Simulation summary

crystal & system & method & remark & q(E$_F$ = E$_{VBM}$), Si$_{0.5}$Ge$_{0.5}$ [e] & thermodynamically stable charge state at E$_F$ = E$_{CBM}$ in Si$_{0.5}$Ge$_{0.5}$ [e] \\
\hline
H_i near the SiO$_2$/Si-strained Si$_{0.5}$Ge$_{0.5}$(001) interface & within amorphous SiO$_2$, 1.1 Å off interface 2, attached to 2 Si in charge state q = +1, to 1 Si in charge state q = -1 & HSE06 & one site in one model; shallow levels aren't counted; its rebonding leaves an atom further out short of a bond; its depth differs with its charge & 1 & -1 \\